{"compound": "Li4RuGa2", "space_group": "R-3m", "method": "a learned potential, on a structure that the potential relaxed and DFT didn't", "MLIP-relaxed volume (no DFT relaxation) [Å^3/atom]": 14.43, "ΔE_f with both energy and relaxation from an ML potential instead of DFT [eV per atom]": -0.210, "ΔE_MLIP vs. competing phases (MLIP-relaxed, not DFT-relaxed) [meV/atom]": 48}
{"compound": "Sc5O4", "space_group": "I4/m", "method": "a learned potential, on a structure that the potential relaxed and DFT didn't", "MLIP-relaxed volume (no DFT relaxation) [Å^3/atom]": 12.17, "ΔE_f with both energy and relaxation from an ML potential instead of DFT [eV per atom]": -2.808, "ΔE_MLIP vs. competing phases (MLIP-relaxed, not DFT-relaxed) [meV/atom]": 134}
{"compound": "Pt2Al2GeO6H", "space_group": "P3m1", "method": "a learned potential, on a structure that the potential relaxed and DFT didn't", "MLIP-relaxed volume (no DFT relaxation) [Å^3/atom]": 10.01, "ΔE_f with both energy and relaxation from an ML potential instead of DFT [eV per atom]": -1.850, "ΔE_MLIP vs. competing phases (MLIP-relaxed, not DFT-relaxed) [meV/atom]": 300}
{"compound": "Ag2PdPtS4", "space_group": "Pbam", "method": "a learned potential, on a structure that the potential relaxed and DFT didn't", "MLIP-relaxed volume (no DFT relaxation) [Å^3/atom]": 18.67, "ΔE_f with both energy and relaxation from an ML potential instead of DFT [eV per atom]": -0.254, "ΔE_MLIP vs. competing phases (MLIP-relaxed, not DFT-relaxed) [meV/atom]": 32}
{"compound": "Na3AlCH2Se2", "space_group": "Pbca", "method": "a learned potential, on a structure that the potential relaxed and DFT didn't", "MLIP-relaxed volume (no DFT relaxation) [Å^3/atom]": 18.64, "ΔE_f with both energy and relaxation from an ML potential instead of DFT [eV per atom]": -0.767, "ΔE_MLIP vs. competing phases (MLIP-relaxed, not DFT-relaxed) [meV/atom]": 98}
{"compound": "Pd3Cu12Si4", "space_group": "I-43d", "method": "a learned potential, on a structure that the potential relaxed and DFT didn't", "MLIP-relaxed volume (no DFT relaxation) [Å^3/atom]": 12.29, "ΔE_f with both energy and relaxation from an ML potential instead of DFT [eV per atom]": -0.167, "ΔE_MLIP vs. competing phases (MLIP-relaxed, not DFT-relaxed) [meV/atom]": 55}
{"compound": "PtGeP2", "space_group": "Pbcn", "method": "a learned potential, on a structure that the potential relaxed and DFT didn't", "MLIP-relaxed volume (no DFT relaxation) [Å^3/atom]": 16.69, "ΔE_f with both energy and relaxation from an ML potential instead of DFT [eV per atom]": -0.450, "ΔE_MLIP vs. competing phases (MLIP-relaxed, not DFT-relaxed) [meV/atom]": 121}
{"compound": "Li2Rh2H3", "space_group": "Cmmm", "method": "a learned potential, on a structure that the potential relaxed and DFT didn't", "MLIP-relaxed volume (no DFT relaxation) [Å^3/atom]": 8.01, "ΔE_f with both energy and relaxation from an ML potential instead of DFT [eV per atom]": -0.235, "ΔE_MLIP vs. competing phases (MLIP-relaxed, not DFT-relaxed) [meV/atom]": 116}
{"compound": "Tl2NiWS4", "space_group": "C2", "method": "a learned potential, on a structure that the potential relaxed and DFT didn't", "MLIP-relaxed volume (no DFT relaxation) [Å^3/atom]": 23.02, "ΔE_f with both energy and relaxation from an ML potential instead of DFT [eV per atom]": -0.493, "ΔE_MLIP vs. competing phases (MLIP-relaxed, not DFT-relaxed) [meV/atom]": 91}
{"compound": "Ba3AlCSb2H", "space_group": "Pbca", "method": "a learned potential, on a structure that the potential relaxed and DFT didn't", "MLIP-relaxed volume (no DFT relaxation) [Å^3/atom]": 28.23, "ΔE_f with both energy and relaxation from an ML potential instead of DFT [eV per atom]": -0.692, "ΔE_MLIP vs. competing phases (MLIP-relaxed, not DFT-relaxed) [meV/atom]": 204}
{"compound": "Cs2PdTe2", "space_group": "Pbam", "method": "a learned potential, on a structure that the potential relaxed and DFT didn't", "MLIP-relaxed volume (no DFT relaxation) [Å^3/atom]": 36.39, "ΔE_f with both energy and relaxation from an ML potential instead of DFT [eV per atom]": -0.960, "ΔE_MLIP vs. competing phases (MLIP-relaxed, not DFT-relaxed) [meV/atom]": -29}
{"compound": "SrGa2As2O2Te2", "space_group": "R-3m", "method": "a learned potential, on a structure that the potential relaxed and DFT didn't", "MLIP-relaxed volume (no DFT relaxation) [Å^3/atom]": 23.27, "ΔE_f with both energy and relaxation from an ML potential instead of DFT [eV per atom]": -1.241, "ΔE_MLIP vs. competing phases (MLIP-relaxed, not DFT-relaxed) [meV/atom]": 134}